{"formula": "amorphous InGaZnO4 of low density (5.53 g/cm³)", "case": "O atom (bonded to 3 In and 1 Zn; 3.66 Å from the defect) at interstitial H (charge -1; as a hydroxyl; nearest metals Ga at 2.4 Å, In at 2.6 Å, In at 2.8 Å, Ga at 2.8 Å and In at 2.8 Å)", "xc": "r2SCAN meta-GGA", "remark": "not checked against measurements; a learned potential made the glass; the structure isn't a minimum in HSE06; metals trap two of the electrons, and in HSE06 such forms are almost never as stable as charge +1; includes a lasting rearrangement of the glass; without the cell's charged background, about 0.2 eV higher per unit of positive charge; with the core hole its sign may differ", "initial-state chemical shift of the O 1s binding energy from its mean in the defect-free film [eV]": 0.01, "initial-state O 1s core-level binding energy shift relative to the same atom in the defect-free structure [eV]": 0.01}
{"formula": "amorphous In-Ga-Zn-O (In:Ga:Zn = 5:1:3)", "case": "O atom (bonded to 1 Ga and 2 Zn; 3.51 Å from the defect) at interstitial H (charge +1; as a hydroxyl; nearest metals Ga at 2.4 Å, Zn at 2.5 Å, Zn at 2.6 Å, Zn at 3.1 Å and Ga at 3.2 Å)", "xc": "r2SCAN meta-GGA", "remark": "not checked against measurements; a learned potential made the glass; includes a lasting rearrangement of the glass; without the cell's charged background, about 0.2 eV higher per unit of positive charge; with the core hole its sign may differ", "initial-state chemical shift of the O 1s binding energy from its mean in the defect-free film [eV]": -0.30, "initial-state O 1s core-level binding energy shift relative to the same atom in the defect-free structure [eV]": -0.11}
{"formula": "amorphous In-Ga-Zn-O (In:Ga:Zn = 1:3:2)", "case": "O atom (bonded to 1 In, 1 Ga and 1 Zn; 4.00 Å from the defect) at interstitial H (charge -1; as a hydroxyl; nearest metals Zn at 2.6 Å, Ga at 2.6 Å, Ga at 2.7 Å, In at 3.3 Å and In at 3.3 Å)", "xc": "r2SCAN meta-GGA", "remark": "not checked against measurements; a learned potential made the glass; metals trap two of the electrons, and in HSE06 such forms are almost never as stable as charge +1; without the cell's charged background, about 0.2 eV higher per unit of positive charge; with the core hole its sign may differ", "initial-state chemical shift of the O 1s binding energy from its mean in the defect-free film [eV]": -0.04, "initial-state O 1s core-level binding energy shift relative to the same atom in the defect-free structure [eV]": -0.06}